[DFT (r2SCAN)] In5Sc (space group Cmmm, orthorhombic): formation energy = -0.19 eV atom⁻¹